Simulation summary

InGaTe2 in P3m1, sheet, 2 layers by LDA (remark: doubtful) → electron affinity 4.40 eV
(10-11)-oriented Pt<sub>2</sub>Ag<sub>3</sub> surface in R-3m, 9.6 Å thick layer by PET-MAD-S 1.6 (machine-learned potential) → surface energy 1.37 J/m2
Ti2VMoC4 in R3m by vdW-DF3-opt2 → density of states within about 0.4 eV of the Fermi level 0.437 states/eV per atom
Rb2CuAuCl6 in I4/mmm, (100) surface, 3.5 Å film by r2SCAN → ionization potential 5.48 eV